First-principles data

We ran r2SCAN+SOC on Cd2GeAs4 (space group Pnma, No. 62) (remark: doubtful: it includes the strain energy of another functional's geometry) and found that its ΔEf is -0.15 eV atom⁻¹.
When Sc4CBiPb (space group Cmcm) is calculated with PET-OMat-S (machine-learned potential), the cell volume per atom is 22.1 Å³/atom.
We ran DFT-r2SCAN on the ordered In0.75Ga0.25P0.25Sb0.75(11-20) surface (space group R3m, No. 160) (8.8 Å thick layer) and found that its E_vac − E_CBM is 3.79 eV.
When ZrTa2NbN4 (space group P-6m2, No. 187) is calculated with DFT-r2SCAN, the calculated electronic band gap is 0.00 eV.
When Co substituting for Si in ilmenite-type ZnSiO3 (space group R-3) (1 in 14) is calculated with DFT-r2SCAN (remark: doubtful: the run may have ended in a false, metastable or unconverged electronic or spin state), the a is 4.770 angstrom, the unit-cell parameter c is 13.75 angstrom, the ⟨dNN⟩ (dopant site, 6-fold coordination) is 1.936 angstrom and the atomic volume change ΔΩ/Ω0 is 0.779 %.
We ran r2SCAN+rVV10 on Pd substituting for Ir in YIrZn (space group Cmcm) (1 in 12) and found that its energy of substitution is -0.28 eV.
We ran DFT-r2SCAN on the (10-10) surface of V2GaC (space group P63/mmc) (10.0 Å film) and found that its average nearest-neighbor distance is 2.146 angstrom, its z_max − z_min of the slab's atomic positions is 9.130 angstrom and its shortest interatomic distance d_min is 1.944 angstrom.
When the (10-10) surface of Hf2AlC MAX phase (space group P63/mmc) (8.4 Å film) is calculated with DFT-HSE06 (remark: doubtful: it includes the strain energy of another functional's geometry), the surface formation energy is 2.54 J/m2.
When In_Ge (site 4 of 7) in ordered Sn0.125Ge0.875Se0.125Te0.875 (space group P1, No. 1) (1 in every 14 substituted) is calculated with DFT-PBEsol, the a is 4.163 angstrom, the unit cell dimension b is 7.370 angstrom, the unit-cell parameter c is 14.55 angstrom, the ⟨dNN⟩ (dopant site, 6-fold coordination) is 3.059 angstrom and the atomic volume change ΔΩ/Ω0 is 0.201 %.
When Mo3WO12 (space group Cm) is calculated with r2SCAN+rVV10, the cell volume per atom is 12.3 Å³/atom.
We ran DFT-r2SCAN on As substituting for Se (site 4 of 5) in CdHg3ZnSe5 (space group Imm2) (1 in 15) and found that its energy of substitution is 1.70 eV.
When the ordered In0.2Ga0.4Al0.4P(100) surface (space group I-4m2, No. 119) (7.8 Å thick layer) is calculated with DFT-PBEsol, the surface formation energy is 0.86 J/m2.
When Cd_Nb in NbAu2 (space group P6/mmm, No. 191) (1 in every 9 substituted) is calculated with DFT-r2SCAN (remark: doubtful), the energy of substitution is 0.87 eV.
We ran DFT-PBEsol on Pb substituting for Ga (site 2 of 2) in Ag12Ga3Sn (space group P4/mmm) (1 in 6) and found that its density of states within about 0.4 eV of the Fermi energy is 0.310 states/eV per atom.
When Mn_Cu in Cu2CdGeTe4 (space group I-42m, No. 121) (1 in every 8 substituted) is calculated with DFT-PBEsol, the energy of substitution is 0.64 eV.
We ran r2SCAN+D4 on Bi_Mg in ordered Mg0.25Cd0.75S0.5Se0.5 (space group R3m, No. 160) (1 in every 4 substituted) and found that its net magnetic moment of the simulation cell (spin only) is 1 μ_B and its maximum local spin moment is 0.310 μ_B.